formula	case	functional	remark	result
unrelaxed (coherent) Si₀.₅Ge₀.₅(001)-(2×1) layer with the in-plane lattice of Si, −2.0% strain, H-terminated surface	reaction SiH4(g) + H* → SiH3* + H2(g) (exchange with a surface group; the molecule's Si atom gives one of its own H atoms to the leaving group, and takes the surface's) at a surface Si atom, 2.36 nm² simulation cell	rev-vdW-DF2//r2SCAN+rVV10	not checked against measurements; one random arrangement of the alloy	adsorption energy before reaction (negative if bound) -0.20 eV; reaction energy (from the separated reactants to the separated products) -0.21 eV; reaction energy (from the separated reactants to the adsorbed products, before desorption) -0.25 eV; desorption energy of the gaseous product 0.04 eV
otherwise H-covered Si(001)-2×1 with unrebonded SB steps	reaction Ge2H6(g) → Ge2H5* + H* (dissociative adsorption) at two neighbouring atoms of a step's edge (bare Si and bare Si), 4.73 nm² cell	r2SCAN+rVV10	not checked against measurements	adsorption energy before reaction (negative if bound) -0.33 eV; reaction energy (from the separated reactants to the product) -2.61 eV
InGaZnO₄ (amorphous, OH coverage 6.9 nm⁻²)	reaction O-H* + InCl3 → O-InCl2* + HCl (first ligand exchange), computational cell spanning 1.16 nm^2	rev-vdW-DF2//r2SCAN+rVV10	not checked against measurements; one patch of a glass that a learned potential made	adsorption energy before reaction (negative if bound) -1.90 eV; reaction energy (from the separated reactants to the separated products) -0.46 eV; reaction energy (from the separated reactants to the separated products, at the best site found) -0.79 eV; reaction energy (from the separated reactants to the adsorbed products, before desorption) -0.79 eV; desorption energy of the gaseous product 0.33 eV
β-Si₃N₄(0001) terminated with 6.0 NH₂ and 6.0 NH groups per nm²	reaction N-H* + SiH3(NiPr2) → N-SiH3* + HNiPr2 (first ligand exchange), 1.50 nm² simulation cell	ωB97M-V//r2SCAN+rVV10 with a CCSD(T) cluster correction	not checked against measurements	adsorption energy before reaction (negative if bound) -0.60 eV; reaction energy (from the separated reactants to the separated products) -0.45 eV; reaction energy (from the separated reactants to the adsorbed products, before desorption) -0.76 eV; desorption energy of the gaseous product 0.30 eV
α-cristobalite SiO₂(101) surface with 4.9 single silanols/nm²	etch step (*O)SiF3 + NH3(g) → *OH + SiF3(NH2)(g) (NH3 breaking the last Si-O back bond; once the site has reacted with 2 HF), lateral cell size: 1.63 nm²	HSE06-D3(BJ)//r2SCAN+rVV10 with a CCSD(T) cluster correction	not checked against measurements	adsorption energy before reaction (negative if bound) -0.78 eV; reaction energy (from the separated reactants to the separated products) 0.73 eV; reaction energy (from the separated reactants to the adsorbed products, before desorption) 0.04 eV; desorption energy of the gaseous product 0.69 eV
H-covered AlN(0001)	reaction GaCl3(g) + H* → GaCl2* + HCl(g) (exchange with a surface group; the molecule's Cl atom bonds to the surface group's H atom, and the rest of the molecule stays on the surface) at a surface Al atom, H on three top atoms in four, 1.00 nm² cell	ωB97M-V//r2SCAN+rVV10	not checked against measurements	adsorption energy before reaction (negative if bound) -2.16 eV
otherwise clean GaN(112̄0) surface	reaction H2(g) + Cl* → H* + HCl(g) (exchange with a surface group; the molecule's H atom bonds to the surface group's Cl atom, and the rest of the molecule stays on the surface) at a surface Ga atom, with an H-terminated N neighbour, 1.14 nm² supercell	HSE06-D3(BJ)//r2SCAN+rVV10	not checked against measurements	adsorption energy before reaction (negative if bound) -0.21 eV; reaction energy (from the separated reactants to the separated products) 1.20 eV; reaction energy (from the separated reactants to the adsorbed products, before desorption) 0.47 eV; desorption energy of the gaseous product 0.73 eV
fluorinated wz-ZnO(101̄0), 11.9 F nm⁻²	ligand transfer F* + Hacac → acac* + HF, which hands acac to a top Zn atom (originally bonded to 4 F and 1 O), in-plane supercell area: 1.34 nm2	RPBE//r2SCAN+rVV10	not checked against measurements; the surface is metastable, as it has a lower form	adsorption energy before reaction (negative if bound) 0.28 eV; reaction energy (from the separated reactants to the separated products) 0.75 eV; reaction energy (from the separated reactants to the adsorbed products, before desorption) 1.08 eV; desorption energy of the gaseous product -0.33 eV; reaction energy (from the separated reactants to the separated products, in the surface's lowest form found) 0.80 eV
hydroxylated monoclinic HfO2(-111), with 2.3 terminal OH and 2.3 bridging OH per nm²	reaction O-H* + AlCl3 → O-AlCl2* + HCl (first ligand exchange), 1.31 nm² cell	HSE06-D3(BJ)//r2SCAN+rVV10	not checked against measurements; other bonds change too	adsorption energy before reaction (negative if bound) -3.63 eV; reaction energy (from the separated reactants to the separated products) -2.22 eV
clean Si(001)-2×1 with one Sn atom just underneath the site	reaction SiH2Cl2(g) → SiHCl2* + H* (dissociative adsorption) at the two atoms of one dimer (bare Si and bare Si), 2.36 nm² simulation cell	rev-vdW-DF2//r2SCAN+rVV10	not checked against measurements	adsorption energy before reaction (negative if bound) -0.34 eV; reaction energy (from the separated reactants to the product) -2.13 eV
α-AlF3(01-12) at its fivefold site	ligand transfer F* + TiCl4 → Cl* + TiFCl3, which hands Cl to a top Al atom (originally bonded to 5 F), 1.92 nm² cell	rev-vdW-DF2//r2SCAN+rVV10	not checked against measurements	adsorption energy before reaction (negative if bound) -1.23 eV; reaction energy (from the separated reactants to the adsorbed products, before desorption) -0.18 eV
Ge(110) with a single hydrogen atom chemisorbed on each first-layer germanium atom	etch step (*Ge)(*GeH)2GeH + H2(g) → (*Ge)(*GeH)GeH2 + *GeH2 (H2 breaking the Ge-Ge chain bond), lateral cell size: 1.36 nm²	RPBE//r2SCAN+rVV10	not checked against measurements	adsorption energy before reaction (negative if bound) 0.01 eV; reaction energy (from the separated reactants to the product) 1.27 eV